DFT results

HgMg3STe3 (R3m); r²SCAN; electron band mass 0.13 m_0
AuIF6 (Immm); HSE06 (remark: doubtful); electron band mass 0.56 m_0
Cs3RhH6 (Fm-3m); GGA-PBEsol; electron band mass 0.48 m_0
Mg$_2$YSbO$_6$ (No. 146), same cell size and shape as Mg$_2$YBiO$_6$; rSCAN; electron band mass 0.44 m_0